First-principles data

r2SCAN gives intermetallic Sr$_{5}$Ga$_{2}$ (C2/c) a calculated energy gap of 0.0 eV.

r2SCAN predicts that Sr$_{2}$Ca$_{3}$Ga$_{5}$Si$_{5}$ (strontium calcium gallium silicide) (P$\bar{6}$m2) has a calculated energy gap of 0.0 eV.

HSE06 predicts that Cs$_{2}$ZrSe$_{3}$ (cesium zirconium selenide) (Cmcm) has a calculated energy gap of 2.1 eV.

HSE06 predicts that Bi2Cu2ThO4Te2 (I4/mmm) has a calculated energy gap of 0.3 eV.

r2SCAN+rVV10 gives Rb2CdPuS4 (P2/m) a calculated energy gap of 0.6 eV.

HSE06 gives Tl$_{3}$VCl$_{6}$ (thallium vanadium chloride) (P2$_{1}$/c) a calculated energy gap of 2.6 eV.

HSE06 gives Rb$_{2}$Ce$_{2}$TiSe$_{6}$ (rubidium cerium titanium selenide) (C2/m) a calculated energy gap of 2.0 eV.

HSE06 gives TmAgSi (thulium silver silicide) (P$\bar{6}$2m) (remark: 4f levels left out) a calculated energy gap of 0.0 eV.